{"compound": "MgCdTe2", "space_group": "Pmn21", "system": "Te on Cd's site", "method": "r2SCAN+rVV10 with HSE06 band edges", "emission width at 300 K (hole capture at charge -2) [eV]": 0.32}
{"compound": "La3Cu4P4O2", "space_group": "I4/mmm", "system": "(101) surface, ending in half a plane of La over Cu", "method": "r2SCAN", "work function [eV]": 3.2}
{"compound": "MgCd4S5", "space_group": "R3m", "system": "N_S, site 3a: 0 0 0.35", "method": "r2SCAN+rVV10 with HSE06 band edges", "remark": "further charges may be stable", "zero phonon line (electron capture at charge 0) [eV]": 1.82, "relaxation energy (electron capture at charge 0) [eV]": 0.57, "mean phonon energy (electron capture at charge 0) [meV]": 36, "lower bound on the Huang Rhys factor (electron capture at charge 0)": 16.0, "classical barrier to nonradiative capture (electron capture at charge 0) [eV]": 0.68, "emission peak if radiative (electron capture at charge 0) [eV]": 1.25}
{"compound": "LaBiCu2O2Se2", "space_group": "P4mm", "system": "Vac_Se, site 1a: 0 0 0.48", "method": "r2SCAN with HSE06 band edges", "remark": "further charges may be stable", "transition level above valence band (+2/0) [eV]": 0.67, "transition level below conduction band (+2/0) [eV]": 0.34}